Simulation summary

| Compound | Symmetry | Theory | Electron DOS mass m_de [m0] | Conduction-band effective DOS at 300 K [cm⁻³] | Energy of the next conduction band above the lowest one [eV] | Effective mass of holes [m0] | Density-of-states mass m_d* for holes [m0] | N_v at 300 K [cm⁻³] |
|---|---|---|---|---|---|---|---|---|
| Ba2YAg5Se6 (barium yttrium silver selenide) | C2/m, monoclinic | r2SCAN+rVV10 | 0.73 | 1.6e+19 | 0.52 | 0.73 | 0.83 | 1.9e+19 |